DFT results

Within transition-state theory on rev-vdW-DF2//r2SCAN+rVV10, the reaction O-H* + O-AlCl2* → (O)2AlCl* + HCl (later ligand exchange; following O-H* + AlCl3 → O-AlCl2* + HCl; the grafted Al is bonded to one O and one OH of the surface) on α-cristobalite SiO$_2$(101) with 4.9 Q3 silanols (single Si-OH) per nm² (1.63 nm² cell) (remark: r2SCAN+rVV10 missed its lab check on barriers; a lower path may exist; the products lie above the transition state) is found to have a common logarithm of the reaction rate constant over the barrier (s⁻¹) at T = 100 °C of -1.1, a common logarithm of the reaction rate constant over the barrier (s⁻¹) at T = 200 °C of 2.0, a common logarithm of the reaction rate constant over the barrier (s⁻¹) at T = 300 °C of 4.0 and a common logarithm of the reaction rate constant over the barrier (s⁻¹) at T = 400 °C of 5.4.

Within transition-state theory on rev-vdW-DF2//r2SCAN+rVV10, the reaction SiH3CH3(g) → SiH3* + CH3* (dissociative adsorption) at the two atoms of one dimer (bare Ge and bare Ge) on otherwise H-covered Si(001)-2×1 (2.36 nm² cell) (remark: r2SCAN+rVV10 missed its lab check on barriers) is found to have a log10[k(800 °C)/s⁻¹], starting from the adsorbed state of 5.5 and a log10[k(1000 °C)/s⁻¹], starting from the adsorbed state of 6.5.